First-principles data

| compound | space group | system | functional | spin density integrated over the atom's Voronoi cell [electrons] |
|---|---|---|---|---|
| diamond cubic Si | Fd-3m | Au on Si's site next to interstitial O, charge 0, spin 1/2, about Cs symmetry, nucleus: Au with 4 Si at 2.37 to 2.43 Å, part of the defect, 2.42 Å from the atom with the most spin | r2SCAN on HSE06 geometries | 0.157 |